First-principles data

TASK predicts that ScBiFe2O6 [Amm2] (remark: not the ground state) has a largest local magnetic moment (spin contribution) of 4.150 μ_B.